First-principles data

An O atom (bonded to O, and to Hf of the surface) of intact adsorbed O3 on fluorinated monoclinic HfO2(-111) surface (18.3 F/nm²) (θ = 0.76 nm⁻²) was studied in r2SCAN on r2SCAN+rVV10 geometries (remark: the surface is metastable, as it has a lower form), where its Bader charge of O (ground state) equals -0.17 e.

An O atom (bonded to 4 In; 2.72 Å from the defect) at interstitial H (charge -1; as H on metal; nearest metals In at 2.1 Å, In at 2.2 Å, In at 2.4 Å, In at 2.5 Å and In at 3.2 Å) in amorphous-phase In2O3 was studied in r2SCAN meta-GGA (remark: not checked against measurements; a learned potential made the glass; usually not the lowest form at this charge; includes a lasting rearrangement of the glass; without the cell's charged background, about 0.2 eV higher per unit of positive charge; with the core hole its sign may differ), where its initial-state O 1s binding-energy shift (relative to its element's mean in the defect-free film) equals 0.49 eV and its initial-state O 1s binding-energy shift (relative to the same atom without the defect) equals 0.16 eV.

Within PBEsol on HSE06 geometries, a defect pair of a substitutional Zr impurity at the Al site and a substitutional Ca impurity at the Al site in corundum (aluminum(III) oxide) (charge +1, spin 1/2, about C1 symmetry, nucleus: Ca with 6 O at 2.06 to 2.40 Å, part of the defect, 4.08 Å from the atom with the most spin) is found to have a quadrupole coupling eQVzz/h of ⁴³Ca of -5.57 MHz and a net spin on the atom (in its Voronoi cell) of 0.017 electrons.

near-interfacial Ga_i defect in an a-Al2O3/a-InGaZn4O7 stack (0.2 Å into amorphous Al2O3 from interface 1, bonded to 4 O at charge +3 and to 3 O + 2 Zn at charge +1) was studied in HSE06 hybrid DFT (remark: one site in one model; includes a wider rearrangement of the stack; the defect moves or rebonds away from this site; not converged with the cell's size; its depth differs with its charge; this method missed its lab check), where its effective correlation energy U (charge +2) equals -1.20 eV.

An O atom (bonded to 1 In, 1 Ga and 1 Zn; 3.47 Å from the defect) at interstitial H (charge +1; as a hydroxyl; nearest metals Ga at 2.4 Å, In at 2.6 Å, Ga at 2.7 Å, Ga at 2.7 Å and In at 3.2 Å) in amorphous mixed oxide of indium, gallium and zinc in the atomic proportions 3:2:1 was studied in HSE06 on r2SCAN geometries (remark: such values missed their lab check; a learned potential made the glass), where its quadrupole coupling C_Q of ¹⁷O equals 4.97 MHz.

the cleavage by HF with HCl of the Si–N bond of Si(OSiH3)(NH2)2–NHSiH3, a silicon oxynitride cluster, in aqueous medium (with 3 extra waters treated explicitly, 1 mol L⁻¹ preassembled etchant, via an associative path other than the lowest path identified) was studied in ωB97M-V/C-PCM//B3LYP-D4 (remark: this method missed its lab check; ωB97M-V's Si-N barriers are far below those from measured etch rates), where its Gibbs energy barrier at 25 °C (largest rise from the reactants or any minimum reached first) equals 35.7 kJ/mol.

Within r2SCAN ΔSCF on r2SCAN+rVV10 geometries, a surface Ti atom (bonded to 6 Si, and to C of the adsorbate; 0.1 Å above the adsorbate-free surface's top heavy atom) beside reacted Mo(CO)6 (split into C6MoO5 (on Si and Ti) and O (on Si and Ti)) on pristine C54 TiSi2(001) (θ = 0.64 nm⁻²) (remark: its lab check passed, but had no case like this; the thin slab distorts; the surface is metastable, as it has a lower form; other products may be lower) is found to have a core-level Ti 2p3/2 binding-energy shift (relative to the substrate's own line) of 0.70 eV, an initial-state part of the Ti 2p3/2 shift (relative to the substrate's own line) of 1.12 eV and a final-state (screening) part of the Ti 2p3/2 shift (relative to the substrate's own line) of -0.42 eV.

the aqueous cleavage of the Si-Sb bond of SiF3-SbH2 (a cluster model of antimony-doped silicon) by HF2⁻ (3 further explicit waters, etchant at 1 mol/L, associative path) was studied in ωB97M-V/SMD//B3LYP-D4 (remark: this method missed its lab check), where its Gibbs energy of the fourth transition state relative to the separated reactants (H transfer, 25 °C) equals -14.2 kJ/mol and its Gibbs energy of the product complex relative to the separated reactants (25 °C) equals -125.7 kJ/mol.

Within r2SCAN+rVV10 + transition-state theory with a kT/h prefactor, a Si dangling bond (backed by three O) near the interface of SiO2 on Si0.5Ge0.5(001) strained to Si (3.6 Å into the amorphous SiO2 from interface 2, total charge 0, reaction: Si-Cl + H2O → Si-OH + HCl) (remark: one path at one site in one model; the reactants have a lower arrangement; not checked against measurements) is found to have a log10 of the zero-point-corrected forward rate per second (at 125 °C) of -1.3 and a log10 of the zero-point-corrected forward rate per second (at 400 °C) of 4.7.

The S knock-on in MoS2 (moly disulfide) (2H stacking, PKA with 3 bonded Mo, 150-atom cell, 0 K, lattice from r2SCAN+rVV10, launched along [-0.11 -0.89 1 -0.55] (104° from a bonded neighbour), path 1.1 Å from the S atom 4.7 Å in front, one trajectory with 14.3 eV recoil energy) was studied in r2SCAN molecular dynamics, where its distance of the struck atom from its site (at 39.93 fs) equals 2.89 Å, its distance of the struck atom from its site (at 61.12 fs) equals 3.44 Å, its distance of the struck atom from its site (at 90.46 fs) equals 3.72 Å, its distance of the struck atom from its site (at 132.38 fs) equals 4.70 Å, its distance of the struck atom from its site (at 200.55 fs) equals 5.20 Å and its distance of the struck atom from its site (at 295.64 fs) equals 5.11 Å.

The band of the symmetric N-H stretch of NH2 bonded to Hf (2 modes per cell) at the reacting site before the step N-H* + N-Hf(NH2)3* → (N)2Hf(NH2)2* + NH3 (earlier: HfCl4 binds at N-H and loses Cl as HCl, then NH3 replaces the grafted group's Cl with NH2, releasing HCl (three times)) on NH2/H-terminated AlN(10-10) (one NH2 on each surface Al, one H on each surface N) (0.9 nm² supercell) was studied in r2SCAN+rVV10 (remark: not checked against measurements), where its infrared intensity (per cell, field normal to the surface) equals 3.6 km/mol.

defect complex of an oxygen vacancy and an added hydrogen atom near the a-La2O3/a-SiO2 heterointerface (1.8 Å into the a-La2O3 from interface 1) was studied in HISS (remark: one site in one model; a metastable level in HSE06; the glass itself may hold the carrier; the passivant doesn't stay bonded at the defect; a nearby site is lower; a lower state of another sort isn't counted; includes a wider rearrangement of the stack; an unsure charge correction; the same calculation in HSE06 missed its lab check), where its transition level above valence band of amorphous La2O3 (+3/+2) equals 4.95 eV.

titanium in place of an zirconium atom in amorphous Cu50Zr50 (mean across local environments, one per site) was studied in r2SCAN meta-GGA (remark: not checked against measurements; a learned potential made the glass; only 1 site gave a value; sites were chosen for an easy hop of the host's atom), where its binding energy to a neighbouring Zr vacancy (positive if they attract) equals -0.19 eV.

A defect pair of a K interstitial and a substitutional C impurity at the O site in α-quartz silicon(IV) oxide (P3221, No. 154) (net magnetization 1 μB (q = 0), 0 μB (q = -1)) was studied in r2SCAN meta-GGA (remark: this method missed its lab check), where its transition level above valence band (0/-1) equals 3.38 eV and its transition level below conduction band (0/-1) equals 3.23 eV.

the transition state of the gas-phase abstraction MoH2(EtCp)2 + CH3 → MoH(EtCp)2 + CH4 (doublet pathway) was studied in ωB97X-D3(BJ), where its magnitude of the imaginary frequency equals 226 cm-1, its total Hirshfeld charge on the first reactant's atoms equals 0.02 e and its net spin population on the first reactant's atoms equals 0.18.

Within r2SCAN+rVV10, Zn_4/RuAl(110) (clean surface) (prior to any reaction with the substrate) (remark: this method missed its lab check; a larger cell may hold a lower, longer shape; the slab's magnetism may be an artefact) is found to have an energy of the heaped or upright form less the flat-lying form of 1.13 eV.

the gas-phase reaction between WO2Cl2 and GeH4 yielding the addition product W(GeH3O)(OH)Cl2 was studied in ωB97X-D3(BJ), where its activation entropy at 298 K and 1 bar (from separated reactants, singlet path) equals -145.1 J/(mol K) and its zero-point contribution to the activation enthalpy (from separated reactants, singlet path) equals 2.3 kJ/mol.

Within TASK on r2SCAN+rVV10 geometries, a shorted capacitor of polar (Pca21) Hf0.5Zr0.5O2 (001) between Ti-ended TiN(111) electrodes (8 cation planes thick, ordered alloy, rock-salt TiN strained to fit the film, abrupt single-domain model, polarization counted from cubic fluorite, with Mo in place of the metal of the electrode's first plane at its top interface, polarized away from the top interface) (remark: the same calculation in HSE06 missed its lab check; the film became distorted at an interface) is found to have an electron barrier (interface that the polarization points away from) of 1.66 eV, an electron barrier (interface that the polarization points toward) of 0.53 eV, a hole barrier (interface that the polarization points away from) of 3.64 eV and a hole barrier (interface that the polarization points toward) of 4.77 eV.

Within LAK on r2SCAN geometries, substitutionally H-doped MgZnO2 (Pmc21), H_O on 1.56% of the O sites, 6.6×10²⁰ cm⁻³ (ordered alloy, periodic array of neutral dopants, site beside 2 Mg and 2 Zn, at the undoped r2SCAN lattice, site symmetry m, no spin-orbit coupling) (remark: the same calculation in HSE06 missed its lab check; another form is close in energy, and other methods may prefer it) is found to have an optical effective mass along a (undoped host with as many electrons in rigid bands) of 0.432 m_e, an optical effective mass along b (undoped host with as many electrons in rigid bands) of 0.449 m_e and an optical effective mass along c (undoped host with as many electrons in rigid bands) of 0.442 m_e.

A defect pair of a substitutional Si impurity at the Ga site and a substitutional Fe impurity at the Ga site in beta-gallium sesquioxide (charge +1, spin 5/2, on the Ga site with 4 O at a mean 1.84 Å and the Ga site with 6 O at a mean 2.00 Å, about Cs symmetry, nucleus: O with 3 Ga at 1.87 to 2.09 Å and 1 Fe at 2.12 Å, 2.12 Å from the atom with the most spin, mean of 2 alike) was studied in DD-PBE0 on HSE06 geometries, where its isotropic ¹⁷O hyperfine coupling a equals -9.45 MHz, its axial ¹⁷O hyperfine coupling b (A∥ = a + 2b) equals -2.52 MHz, its quadrupole coupling eQVzz/h of ¹⁷O equals -2.54 MHz and its net spin on the atom (in its Voronoi cell) equals 0.071 electrons.

HfCp(NMe2)3 adsorbed on hydroxylated monoclinic ZrO2(-111), with 4.5 bridging OH per nm² (coverage 0.75 per nm², intact) was studied in RPBE-D3//r2SCAN+rVV10 (remark: not checked against measurements; partly dissociated, with a bond stretched by over 18%; at best metastable, as a reacted form is lower in r2SCAN+rVV10; a bond of the surface opens), where its adsorption energy (negative if bound) equals -1.47 eV.

Within r2SCAN meta-GGA, Ta diffusing by the vacancy mechanism in Mo3Al (Pm-3n, No. 223) (substitutional on the Mo site, paired with V_Mo) (remark: not checked against measurements) is found to have a solute-vacancy binding energy (positive if they attract) of 0.17 eV.

Within LC-ωPBE-D3(BJ)/SMD//B3LYP-D4, the breaking of the Si-O bond in a cluster model of SiO2, SiF3-OSiH3, on reaction with HF2⁻ in the aqueous phase (with 3 extra explicit water molecules and 1 M etchant, via an associative route) (remark: this method missed its lab check; the change with temperature is unreliable) is found to have a log10 of the Eyring rate per bond in s⁻¹ (80 °C, 1 mol/L of etchant) of 7.8.

An O atom (of a hydroxyl; neighbours Zn at 2.13 Å (which has 4 O), In at 2.24 Å (6 O), In at 2.40 Å (5 O); H at 0.990 Å; 0.99 Å from the defect) at interstitial H (charge +1; as a hydroxyl; nearest metals Zn at 2.2 Å, In at 2.6 Å, In at 2.7 Å, In at 2.7 Å and In at 2.9 Å) in amorphous In-Zn oxide (In:Zn = 1:1) (1 eV broadening, energy scale calibrated to ZnO's measured peak) was studied in r2SCAN with a full core hole (remark: such values missed their lab check; a learned potential made the glass), where its onset of the O K-edge absorption (where the cross-section reaches 0.25 Mb) equals 533.07 eV, its centroid of the O K-edge absorption (over 528 to 548 eV) equals 539.11 eV, its peak energy of the O K-edge absorption (1st of 2 peaks) equals 535.0 eV and its peak energy of the O K-edge absorption (2nd of 2 peaks) equals 539.4 eV.

Within HSE06 hybrid DFT, P on Si's site with added H near the interface of HfO2 on Si(001) (0.4 Å into the Si from interface 1, the upper (001) face of Si against HfO2) (remark: one site in one model; the passivant doesn't stay bonded at the defect) is found to have a net spin moment (charge state -1) of 1 μB and a largest Hirshfeld spin of one atom, on P (charge state -1) of 0.51 μB.

Within r2SCAN+rVV10, Ge- and Ce-codoped o-Hf0.5Zr0.5O2 (Pca2₁), Ge at 3.12% and Ce at 3.12% of the cation sublattice (fully relaxed, one Hf15Zr15GeCeO64 SQS, uniform switching through the tetragonal P4_2/nmc structure) is found to have a volume per cation site (at the transition state) of 33.82 Å³ and a theoretical band gap (at the transition state) of 2.52 eV.

F-substituted fluorinated rutile GeO2(110) (1.9 O/nm² replaced, 2 F per O, starting from 5.6 terminal and 5.6 bridge-bonded F/nm²) (surface unit cell of 1.07 nm²) was studied in r2SCAN+rVV10 (remark: a rebuilt layer, which a real surface needn't reach; from a provisional projection; sensitive to the slab's thickness), where its mean ICOHP of the intact back bonds to O before the modification (lifted surface Ge bonded to 1 F of the added atoms) equals -6.38 eV and its mean ICOHP of the intact back bonds to O after the modification (lifted surface Ge bonded to 1 F of the added atoms) equals -8.59 eV.

Within r2SCAN+rVV10, a hexagonal wurtzite Al0.67Sc0.33N(0001) slab between the Ti-terminated (111) surfaces of two TiN electrodes shorted together (8 cation planes thick, ordered alloy with zigzag chains of the rarer cation, rock-salt TiN strained to fit the film, single domain, with 1/3 O added for each outermost cation at its top interface, polarized toward the top interface) (remark: not checked against measurements; the electrode is strained by up to 5.6%) is found to have an out-of-plane electric field in the film (negative if it opposes the polarization) of 5.3 MV/cm.

Within PBE0-D3(BJ)//ωB97X-D3(BJ), gaseous Mo(NCMe)2 (name: bis(acetonitrile)molybdenum) (remark: not checked against measurements) is found to have a vertical ionization energy of 7.56 eV, an adiabatic ionization energy (the cation is rearranged) of 5.32 eV, a vertical electron affinity of 0.70 eV and an anion vertical detachment energy of 1.86 eV.

Within rev-vdW-DF2, an ordered monolayer of the alkyne C8H6 (R-C≡CH → RCC* + ½ H2, R = phenyl) on bare Pt(111) surface (remark: this kind of calculation missed its lab check; at one density or more, includes a rearrangement of the surface) is found to have a packing density with the lowest energy per molecule (out of 3.75, 4.28 and 5) of 3.75 molecules/nm².

Within ωB97X-D3(BJ), the reactant complex of the gas-phase abstraction Al(CH3CH(CH3)O)(CH3)2 + Cl → Al(CH3CH(CH2)O)(CH3)2 + HCl (multiplicity = 2) is found to have an entropy at 298 K and 1 bar relative to the separated reactants of -117.5 J/(mol K), a Al-Cl distance (additional bond between the two reactants) of 2.13 Å, a Al-Cl Mayer bond order (additional bond between the two reactants) of 1.10, a total Hirshfeld charge on the first reactant's atoms of 0.25 e and a net spin population on the first reactant's atoms of 0.97.

Pd/V(110), single adatom at a close-packed step was studied in transition-state theory on RPBE with PBEsol's prefactor (remark: the same calculation in r2SCAN+rVV10 missed its lab check on barriers; the program warned about an electronic state; the prefactor is assumed, and may be tenfold off), where its rate per path of descending the step by exchange (25 °C) equals 110000 s⁻¹, its rate per path of descending the step by exchange (100 °C) equals 3.1e+06 s⁻¹, its rate per path of descending the step by exchange (250 °C) equals 1.3e+08 s⁻¹ and its rate per path of descending the step by exchange (400 °C) equals 1.1e+09 s⁻¹.